Simulation summary

With r2SCAN, we obtain for FeTiSi [Pnma, No. 62] an EFG tensor eigenvalue V<sub>zz</sub> for Ti of 0.69 ×10²¹ V/m², an asymmetry parameter η of the Ti EFG tensor of 0.93, an abs(C<sub>Q</sub>) for Ti of 4.13 MHz, a highest-frequency Ti NQR line of 0.802 MHz, an EFG tensor eigenvalue V<sub>zz</sub> for Fe of 2.18 ×10²¹ V/m² and an asymmetry parameter η of the Fe EFG tensor of 0.53.
With r2SCAN+rVV10, we obtain for TlCsSb [P-1, No. 2] an EFG tensor eigenvalue V<sub>zz</sub> for Sb of 29.0 ×10²¹ V/m², an asymmetry parameter η of the Sb EFG tensor of 0.64, an abs(C<sub>Q</sub>) for Sb of 381 MHz and a highest-frequency Sb NQR line of 107 MHz.